DFT results

Crystal & Symmetry & Theory & Result \\
\hline
CaLaAgGa & F-43m & r²SCAN & bulk modulus B 51 GPa \\
AgAl & Pmmn & r²SCAN & Ag 4d orbital occupancy per atom 9.7; occupied Ag 4d band center relative to the Fermi level -5.98 eV; Al 3p orbital occupancy per atom 2.4; occupied Al 3p band center relative to the Fermi level -4.21 eV \\
SrGeS$_{2}$ & Pmc2$_{1}$ & r²SCAN & electron effective mass along [010] 0.30 m_e; electron effective mass along a 0.50 m_e; effective electron mass in the c direction 0.52 m_e \\
SrNiIrO6 & P312 & r²SCAN+U & hole effective mass m$_{h}$* in the (001) plane 30 m_e; effective hole mass along the crystallographic c axis 23 m_e \\
Au$_{2}$CaGe$_{2}$ & I4/mmm & r²SCAN & density of states at the Fermi energy including spin-orbit interaction 0.28 per eV per atom \\
Sc2Mo3Si4 & P21/c & r²SCAN & ħω_p 1.45 eV; Fermi-surface rms average of v$_{F}$ 2.16 ×10⁵ m/s; ρ$_{0}$ × λ 56.4 ×10⁻¹⁶ Ω m²; lowest Drude plasma frequency 1.33 eV; ω$_{p}$,max 1.57 eV; resistivity × MFP along the best axis 48.8 ×10⁻¹⁶ Ω m² \\
AuAgLa$_{2}$ & P2$_{1}$/m & r²SCAN & CIE L* 81; color coordinate a* -1; CIELAB b* (+ yellow, − blue) 12; chroma (C*$_{ab}$) 12 \\
LaTe$_{2}$ & Pma2 & r²SCAN+rVV10 & CIE L* 63; color coordinate a* 4; CIELAB b* (+ yellow, − blue) -3; chroma (C*$_{ab}$) 5 \\
Tc$_{2}$BaO$_{8}$ & C2/m & r²SCAN + SOC & energy separation of the spin-split valence bands 0.00 meV; linear-in-k valence-band spin-splitting parameter 0.00 eV Å; CB spin splitting 0.00 meV; spin-splitting coefficient α$_{CB}$ 0.00 eV Å \\
Sc3CNS & P-3m1 & r²SCAN & average interband ε₂ between 800 and 2500 nm 7.8 \\
Ga$_{4}$CuPd & I4/mcm & r²SCAN & Pd-site V$_{zz}$ -3.58 ×10²¹ V/m²; Pd-site field-gradient asymmetry parameter 0.00; modulus of the palladium nuclear quadrupole coupling e²Qq/h 57.1 MHz; max. NQR freq. (Pd) 17.1 MHz; Cu-site V$_{zz}$ -4.54 ×10²¹ V/m²; Cu-site field-gradient asymmetry parameter 0.00 \\
HgI$_{2}$O$_{6}$ & P2$_{1}$ & r²SCAN+rVV10 & splitting of the top two valence bands 0.12 eV \\
RuO$_{2}$F & Pnna & r²SCAN & elastic tensor component C$_{44}$ 29.6 GPa; elastic tensor component C$_{55}$ 30.9 GPa; elastic tensor component C$_{66}$ 12.6 GPa \\
IrSrBaGe & R3m & r²SCAN+rVV10 & reflectance at 450 nm 46 %; reflectance at 550 nm 44 %; reflectance at 633 nm 42 %; reflectance at 650 nm 42 % \\
Zr4Co2AsP & Pm & r²SCAN & average volume per atom 17.2 Å3/atom \\
MnCu$_{2}$K$_{3}$Br$_{9}$ & P$\bar{3}$m1 & r²SCAN+U+rVV10 & average volume per atom 27.1 Å3/atom \\
InIr$_{8}$La$_{3}$ & R3m & r²SCAN & CIE L* 83; color coordinate a* 2; CIELAB b* (+ yellow, − blue) 4; chroma (C*$_{ab}$) 5 \\
ZnNi$_{3}$Sc$_{4}$ & P4/mmm & r²SCAN & ε″ (interband, 0.5 eV) 44; ε″ (interband, 0.75 eV) 22; ε″ (interband, 1 eV) 13; ε″ (interband, 1.25 eV) 7.6; ε″ (interband, 1.5 eV) 4.8; ε″ (interband, 2 eV) 7.2 \\
Ca$_{4}$NaF$_{10}$ & C2/m & r²SCAN shifted to the HSE06 gap & theoretical absorption edge offset above E$_{g}$ 0.09 eV; photon energy at which the direct absorption coefficient reaches 10 μm⁻¹ 2.93 eV; α$_{direct}$ at λ = 589 nm 0.00 per μm; maximum theoretical PV efficiency for a 0.5-micrometer-thick absorber (direct absorption only) 5.7 % \\
Ni$_{3}$Th$_{7}$ & P6$_{3}$mc & r²SCAN & bulk modulus B 74 GPa \\
VHg$_{3}$O$_{2}$F$_{6}$ & C2/m & r²SCAN+U+rVV10 & saturation magnetisation μ_0M_s 0.064 T \\
Au$_{2}$CoLa$_{6}$ & P2$_{1}$/c & r²SCAN & lanthanum 5d density of states at the Fermi energy per eV per lanthanum atom 0.96; lanthanum 4f density of states at the Fermi energy per eV per lanthanum atom 0.099; cobalt 3d density of states at the Fermi energy per eV per cobalt atom 0.35; gold 5d density of states at the Fermi energy per eV per gold atom 0.053 \\
SnTi$_{4}$S$_{8}$ & R$\bar{3}$m & r²SCAN & bulk modulus B 41 GPa \\
Cu2MnSnSeS3 & Cm & r²SCAN & average volume per atom 21.1 Å3/atom \\